First-principles data

When a sheet of InGaSeTe is calculated with r²SCAN-L (remark: doubtful), the conduction band minimum below the vacuum level is 4.69 eV. When a (110)-oriented surface of RbAg3Te2 in #12 (4.3 Å thick film) is calculated with HSE, the conduction band minimum below the vacuum level is 2.17 eV. When a (11-20)-oriented surface of CsScCdCl6 in #149 (10.0 Å thick film) is calculated with r²SCAN, the conduction band minimum below the vacuum level is 3.93 eV. We ran r²SCAN on the (10-10) surface of InSbTe2 in R-3m (7.7 Å film) and found that its conduction band minimum below the vacuum level is 4.11 eV. We ran sX-LDA on the (010) surface of MnSbS2Cl in Pnma (7.5 Å film) (remark: not the ground state) and found that its conduction band minimum below the vacuum level is 4.05 eV. When a (11-20)-oriented surface of LiBaP in #187 (8.7 Å thick film) is calculated with WC, the conduction band minimum below the vacuum level is 1.39 eV. When a (100)-oriented surface of Cd2SnGeAs4 in #121 (11.8 Å thick film) is calculated with HSE, the conduction band minimum below the vacuum level is 4.51 eV. We ran GGA-PBEsol on the (110) surface of MgHgS2 in Pmc21 (10.6 Å film) and found that its conduction band minimum below the vacuum level is 4.46 eV.